When ZnSbPO (space group P4/nmm) (at 3 GPa) is calculated with LDA, the mean density of states in a window of roughly ±0.2 eV centred on E_F is 0.089 states/eV per atom.
We ran PBEsol on Sn4Ge3C (space group Pm) and found that its mean density of states in a window of roughly ±0.2 eV centred on E_F is 0.223 states/eV per atom.
When Ta2VN3 (space group Immm) is calculated with PBEsol, the mean density of states in a window of roughly ±0.2 eV centred on E_F is 0.571 states/eV per atom, the spin polarization near E_F is 13.19 % and the maximum atom-resolved spin moment is 0.844 μ_B.
We ran PBE on Pt4Au3 (space group R3m) (+3% axial strain in the [0001] direction) and found that its mean density of states in a window of roughly ±0.2 eV centred on E_F is 0.864 states/eV per atom.
When PdPtGe (space group Amm2) (strained +5.4% in shear between [010] and [001]) is calculated with PBE, the mean density of states in a window of roughly ±0.2 eV centred on E_F is 0.227 states/eV per atom.
When MgCu2-type CaAl2 (at 1 GPa) is calculated with LDA, the mean density of states in a window of roughly ±0.2 eV centred on E_F is 0.474 states/eV per atom.
When SrIrO3 (space group Pm-3m) (on the lattice of SrCoO3) is calculated with PBEsol, the mean density of states in a window of roughly ±0.2 eV centred on E_F is 0.596 states/eV per atom.
We ran PBEsol on NbMoN2 (space group Imm2) and found that its mean density of states in a window of roughly ±0.2 eV centred on E_F is 0.359 states/eV per atom.